formula	symmetry	method	lowest zone-centre optic mode frequency (negative when imaginary) [1/cm]
rhombohedral CdPbSSe	R3m	PBE	53.58